Calculated properties

Within LDA, Mn₂CoSi [I4/mmm] is found to have a total magnetic moment per atom of 0.75 μB/atom.
Ba₃Fe₂SnO₉ [P3̄m1] was studied in M06-SX, where its total magnetic moment per atom equals 0.53 μB/atom.